Simulation summary

## InGaF6 (R-3)
r2SCAN+rVV10 results
formation energy: -2.9 eV per atom

## I2Zn (P3m1)
r2SCAN+rVV10 results
bulk modulus K: 18 GPa

## CaHf2O6Sr (R-3), (0001) face
the study of adsorption in HSE06 (starting from r2SCAN's structures) results
Ead of F using HSE06: 1.65 eV

## Hf4Sr3Zn10 (P-6m2)
r2SCAN+rVV10 results
ρ: 7.10 g cm⁻³
signed distance to the hull of all other phases (positive above): 9 meV per atom
energy of cohesion: 3.16 eV per atom
DOS at EF: 0.49 per eV per atom

## famatinite Cu3SbS4 (I-42m)
r2SCAN+rVV10 results
formation energy: -0.3 eV per atom
measured: formation enthalpy -200 kJ/mol (298 K, EMF)

## Hf3WMo(PO4)6 (R3)
r2SCAN+U results
shear elastic modulus: 51 GPa
Young's modulus E: 134 GPa

## chalcopyrite As2MgSi
the study of doping limits (r2SCAN, against HSE06's band edges) results
lowest Fermi level attainable by p-type doping, referenced to the VBM: 0.04 eV
n-type doping limit below the conduction band minimum: 0.07 eV

## K3ScF6 (Ia-3)
r2SCAN+rVV10 results
average volume per atom: 18 Å^3/atom

## Al5MgNb2ScZr (R-3m)
GGA-PBEsol results
ρ: 4.57 g cm⁻³
signed distance to the hull of all other phases (positive above): 55 meV per atom
DOS at EF: 0.52 per eV per atom

## InSn2Te2Br (P21/m)
r2SCAN+rVV10 results
shear elastic modulus: 14 GPa
Young's modulus E: 35 GPa

## Hf5N8Sn (C2/m)
r2SCAN meta-GGA results
formation energy: -1.5 eV per atom

## CdTe2 (Pa-3)
r2SCAN+rVV10 results
formation energy: -0.3 eV per atom